DFT results

When a short-circuited RhAl/BaTiO3/RhAl (001) heterostructure with Rh-terminated RhAl and with BaTiO3 in the tetragonal P4mm phase (17 cation planes with BaO outermost, RhAl (structure type CsCl) strained to the film's in-plane cell, sharp-interface monodomain model, planes indexed across the film from the tail to the head of P) is calculated with r2SCAN+rVV10 (remark: not checked against measurements; the electrode is strained by up to 5.7%), the mean Bader charge per cation in cation plane 13 is 1.56 e, the mean Bader charge per cation in cation plane 14 is 2.29 e, the mean Bader charge per cation in cation plane 15 is 1.56 e, the mean Bader charge per cation in cation plane 16 is 2.27 e and the mean Bader charge per cation in cation plane 17 is 1.50 e.

We ran PBEsol on LaMgRh in #62 (r2SCAN-relaxed structure, b < a < c) and found that its areal ballistic conductance for transport normal to the (001) plane is 0.198 ×10¹⁵ S/m², its areal ballistic conductance for transport normal to the (100) plane is 0.259 ×10¹⁵ S/m², its areal ballistic conductance for transport normal to the (010) plane is 0.337 ×10¹⁵ S/m², its areal ballistic conductance for transport normal to the (110) plane is 0.321 ×10¹⁵ S/m², its areal ballistic conductance for transport normal to the (101) plane is 0.256 ×10¹⁵ S/m² and its areal ballistic conductance for transport normal to the (011) plane is 0.334 ×10¹⁵ S/m².